Computed values

Crystal  Case  Theory  Remark  Ge 2p BE shift referenced to the germanium-on-aluminum defect with charge +1 [eV]
2H-AlN  Ge–Ge defect pair (Ge_Al–Ge_Al), charge 0, atom: Ge with 3 N at 2.00 to 2.01 Å, part of the defect  PBEsol ΔSCF on r²SCAN geometries  such values missed their lab check  -2.07